DFT results

Ni9Mg2Pr (space group R-3m) was studied in r2SCAN meta-GGA, where its volume equals 13.3 Å³/atom.